formula & space group & case & functional & work function φ [eV] \\
\hline
LuTaRu4Sn2 & P4/mmm & (112) surface & r²SCAN & 4.2 \\
(100)-oriented Sc3CoC4 surface & Immm & - & r²SCAN & 3.7 \\
(110)-oriented Ba8Ta9O27 surface & P4/mmm & - & r²SCAN & 2.8 \\
FeSi & P21/c & (001) surface & r²SCAN & 4.5 \\